DFT results

K3Y(BO3)2 (#58) / HSE / calculated energy band gap 4.87 eV
NiMoF6 (#148) / r2SCAN+U / bulk modulus B 31 GPa
Ba2MgGa4Al3 (#115) / r²SCAN / modulus of the magnesium nuclear quadrupole coupling e²Qq/h 4.52 MHz / highest zero-field quadrupole resonance frequency of the Mg nuclei 1.36 MHz
(NO)(SO3Cl) (#14) / r2SCAN+rVV10 / hole effective mass mh* at 9° from [001] 5.4 mₑ / hole effective mass at 9° from the normal to the bc plane 22 mₑ / hole effective mass along b 33 mₑ